amorphous Ga-Zn oxide (Ga:Zn = 2:1), O atom (neighbours Zn at 1.83 Å (which has 3 O), Zn at 1.87 Å (4 O), Zn at 1.89 Å (4 O)), defect-free, quenched sample 6, 1 eV broadening, energy scale calibrated to ZnO's measured peak by LAK with a full core hole on r2SCAN geometries (remark: such values missed their lab check; a learned potential made the glass) -> O K-edge absorption threshold (taken at a cross-section of 0.25 Mb) 531.66 eV, intensity-weighted mean energy of the O K-edge absorption (528–548 eV) 538.86 eV, energy of the 1st of 3 peaks in the oxygen K-edge X-ray absorption spectrum 535.3 eV, O K-edge photoabsorption peak location (no. 2 of 3) 538.4 eV, hν at O K-edge XAS peak 3 of 3 545.7 eV
amorphous In-Zn oxide (In:Zn = 1:2), O atom (neighbours Zn at 1.98 Å (which has 4 O), Zn at 2.00 Å (5 O), In at 2.21 Å (6 O), In at 2.36 Å (6 O)), defect-free, quenched sample 7, 1 eV broadening, energy scale calibrated to ZnO's measured peak by r2SCAN with a full core hole (remark: such values missed their lab check; a learned potential made the glass) -> O K-edge absorption threshold (taken at a cross-section of 0.25 Mb) 531.53 eV, intensity-weighted mean energy of the O K-edge absorption (528–548 eV) 538.21 eV, energy of the 1st of 3 peaks in the oxygen K-edge X-ray absorption spectrum 533.0 eV, O K-edge photoabsorption peak location (no. 2 of 3) 537.3 eV, hν at O K-edge XAS peak 3 of 3 544.7 eV